When a (10-10) film of Hf6Sn2Ge (around 13 Å in thickness, indices relative to the ordered structure's axes, outermost Sn exchanged for Pb) is calculated with SCAN+rVV10, the calculated band gap is 0.0 eV.
When Sc2Ni2Pd2ZnCd [P-4m2] is calculated with SG4, the calculated band gap is 0.0 eV.
We ran PBEsol on the (001) surface of HfTa6Mo2 [C2/m] (9.4 Å film) and found that its calculated band gap is 0.0 eV.
When the (001) facet of Rb [I4/mmm] (21.3-Å-thick slab) is calculated with WC, the calculated band gap is 0.0 eV. Experimentally, bulk Rb (Im-3m) has a band gap of 0 eV (a metal, no gap).